formula, case, theory, remark, "relative energy of substitutional N, referenced to the most stable N state there [eV]", E(N_i) − E(most stable N state there) [eV]
N diffusion along the coherent interface of Rh(111) with Ru(0001), "1:1 coincidence cell, rotation angle 0°, Ru strained by -0.6% and -0.6%", DFT-PBEsol, the same calculation in r2SCAN missed its lab check; an idealized interface, 1.39, 0.00
N diffusion along the Σ3 (111)[1-10] symmetric tilt grain boundary in bcc Mo, -, RPBE, the same calculation in r2SCAN missed its lab check, 1.09, 0.00
N diffusion along the Σ3 (111)[1-10] symmetric tilt grain boundary in bcc Ta, -, DFT-r2SCAN, this method missed its lab check, 0.98, 0.00
N diffusion along the coincidence interface of Mo(001) with TiN(001), "8:9 heterointerface supercell, azimuthal angle 45°, misfit strain of -0.7% and -0.7% accommodated in TiN", DFT-r2SCAN, this method missed its lab check; an idealized interface, 0.00, 0.10